Simulation summary

At the GGA-PBEsol level, Mn substituting for Ir in Ca2IrInN (P4/mmm) (1 in 6) shows a substitution energy of 0.1 eV.
According to LDA+U, the (001) facet of potassium permanganate (Pnma) (3.7 Å thick) (remark: doubtful: it includes the strain energy of another functional's geometry) has a specific surface energy of 0.2 J/m2.